At the MACE-MPA-0 (machine-learned potential) level, YScN2 (C2/m) (uniaxially strained by -1.5% along [010]) shows a mean atomic volume of 13.1 Å³/atom.